otherwise H-covered Si(001)-2×1, with its top three layers of Ge, reaction Cl* + H* → HCl(g) (recombinative desorption) with one atom from each of two neighbouring top atoms that aren't dimerised (GeH-Cl and GeH-H), 2.36 nm² cell by r2SCAN+rVV10 → TS distance between the Cl and H atoms that become bonded 1.48 Å, d(Ge–H) at the TS (bond cleaved) 1.91 Å, d(Ge–Cl) at the TS (bond cleaved) 2.83 Å, lower bound on the imaginary frequency of the transition state 517 cm⁻¹
otherwise H-covered 4H-SiC(000-1), reaction SiH2Cl* + H* → SiH2* + HCl(g) (elimination from an adsorbed fragment; the group's Cl leaves with the other site's H, and its Si atom bonds to that site) at two neighbouring top atoms (C-SiH2Cl and C-H), 0.98 nm² cell by r2SCAN+rVV10 → saddle-point distance R(Cl···H) of the bond formed in the reaction 1.90 Å, saddle-point distance R(Si···C) of the bond formed in the reaction 2.24 Å, TS bond length of the scissile Si-Cl bond 2.82 Å, TS bond length of the scissile C-H bond 1.17 Å
Si(001)-(2×1) with H on the surrounding sites and one subsurface Sb atom right under the reaction site, reaction Cl* + H* → HCl(g) (recombinative desorption) at neighbouring atoms of two dimers in one row (Si-Cl and Si-H), 2.36 nm² cell by r2SCAN+rVV10 → TS distance between the Cl and H atoms that become bonded 1.51 Å, d(Si–H) at the TS (bond cleaved) 1.86 Å, d(Si–Cl) at the TS (bond cleaved) 3.41 Å, lower bound on the imaginary frequency of the transition state 131 cm⁻¹
otherwise clean Ge(001)-2×1 in which the first atom's dimer partner is one B atom, reaction Cl* + H* → HCl(g) (recombinative desorption) at neighbouring atoms of two dimers in one row (Ge-Cl and Ge-H), 2.56 nm² cell by r2SCAN+rVV10 → TS distance between the Cl and H atoms that become bonded 1.49 Å, d(Ge–H) at the TS (bond cleaved) 1.94 Å, d(Ge–Cl) at the TS (bond cleaved) 2.61 Å, lower bound on the imaginary frequency of the transition state 303 cm⁻¹
otherwise Cl-covered Ge(001)-2×1, reaction Cl* + H* → HCl(g) (recombinative desorption) at the two atoms of one dimer (Ge-Cl and Ge-H), 2.56 nm² cell by r2SCAN+rVV10 → TS distance between the Cl and H atoms that become bonded 1.46 Å, d(Ge–H) at the TS (bond cleaved) 2.02 Å, d(Ge–Cl) at the TS (bond cleaved) 2.46 Å, lower bound on the imaginary frequency of the transition state 294 cm⁻¹
Si(001)-(2×1) with all other surface sites capped by Cl, reaction Cl* + H* → HCl(g) (recombinative desorption) at the two atoms of one dimer (Si-Cl and Si-H), 2.36 nm² cell by r2SCAN+rVV10 (remark: the saddle may be that of another motion) → TS distance between the Cl and H atoms that become bonded 1.29 Å, d(Si–H) at the TS (bond cleaved) 3.32 Å, d(Si–Cl) at the TS (bond cleaved) 2.58 Å, lower bound on the imaginary frequency of the transition state 162 cm⁻¹
hydrogen-passivated germanium (110) surface outside the reaction site, reaction Cl* + H* → HCl(g) (recombinative desorption) at two bonded surface atoms (Ge-Cl and Sn-H), 1.36 nm² cell by r2SCAN+rVV10 → TS distance between the Cl and H atoms that become bonded 1.57 Å, d(Sn–H) at the TS (bond cleaved) 2.06 Å, d(Ge–Cl) at the TS (bond cleaved) 2.49 Å, lower bound on the imaginary frequency of the transition state 729 cm⁻¹